DFT results

Crystal; Space group; System; Theory; Remark; Result
Mn4AlGa3Ge4; I4mm; -; r2SCAN; doubtful: the result may have an error that comes from the set-up or the analysis; incompressibility 48 GPa
rhombohedral HfTaC2; R-3m; V_{Ta} (q = 0) center, 28-atom cell, from the pure elements; PET-OMat-S (machine-learned potential); -; defect formation enthalpy ΔHf 5.7 eV
Ba6Ni5O15; R32; Co substituting for Ni (site 2 of 3), 1 in 5; optB88-vdW; doubtful: it includes the strain energy of another functional's geometry; energy of substitution -0.8 eV
tetragonal BaIr2BP; I4mm; Al_{B} center, 1 in 5; vdW-DF-C09; doubtful: it includes the strain energy of another functional's geometry; energy of substitution -0.2 eV
orthorhombic LaZn5Ga2; Immm; Sn_{Ga} center, 1 in 8; HSE06; -; near-Fermi-level density of states (DOS, window half-width ≈ 0.4 eV) 0.223 states/eV per atom
delta-chromium; -; Hf_{Cr} center (14-fold site), 1 in 32; HSE06; -; near-Fermi-level density of states (DOS, window half-width ≈ 0.4 eV) 0.455 states/eV per atom
Fe2HfSi2; Pbcm; (010) surface, 6.9 Å film; PBEsol; doubtful; "near-Fermi-level density of states (DOS, window half-width ≈ 0.2 eV) 0.526 states/eV per atom; DOS spin polarization near EF -1.19 %; maximum local spin moment 1.262 μ_B"
monoclinic GaAl3N4; Cc; As_{N} center (site 4 of 4), 1 in 16; r2SCAN+D3(BJ)-ATM; -; energy of substitution 5.4 eV
Co5GaBC; Imm2; -; r2SCAN; doubtful; Debye characteristic temperature from elastic data 515.2 K
monoclinic Hf2NbWC4; C2/m; (010) slab, 6.3 Å film; PBEsol; -; surface energy γ 3.4 J m⁻²
tetragonal AgCuIn2S4; I-42m; (100) slab, 11.3 Å film; r2SCAN; -; IP 6.0 eV
monoclinic KFeGaH6; C2; -; PBEsol+DMFT; -; "largest screened d-shell local moment in the paramagnetic phase 0.058 μ_B; maximum instantaneous local moment of a d shell 1.351 μ_B"
rhombohedral Na2LiIrCl6; R3; H_{i} (q = 0) center, 40-atom cell; optB88-vdW; -; "total spin magnetic moment of the cell 1 μ_B; maximum local spin moment 0.537 μ_B"
cubic Rb2NaInF6; Fm-3m; Mg_{Na} center, 1 in 4; r2SCAN; doubtful; "total spin magnetic moment of the cell 0.407 μ_B; maximum local spin moment 0.023 μ_B"
monoclinic Mg3Pb4S3Se4; Cm; -; r2SCAN; -; "a-axis length 7.020 Å; lattice parameter b 4.053 Å; c-axis lattice parameter 24.02 Å"
Cs2WO2F4; C2/m; -; PBEsol; -; theoretical energy gap 2.5 eV